Calculated properties

compound, space group, case, method, remark, result
A15 Nb3Bi, -, -, PET-OMAD-S (machine-learned potential), -, formation enthalpy -0.03 eV per atom
BaIn2, P4/nmm, uniaxial [110] strain of -1.5%, r²SCAN, without LO-TO splitting, highest optical phonon frequency at Γ 132 cm^-1